crystal & case & method & remark & nearest-neighbor Si-Cu distance (shortest) [Å] & Q_Bader of solute Si [e] & dilation normal to the GB plane relative to the clean GB [Å] \\
\hline
Si at the Σ3(111)[1-10] symmetric tilt CTB of fcc Cu & replacing Cu, 1.51 solute atoms per nm² & DFT (r2SCAN) & the solute's site lies off the boundary plane & 2.52 & 0.09 & 0.00 \\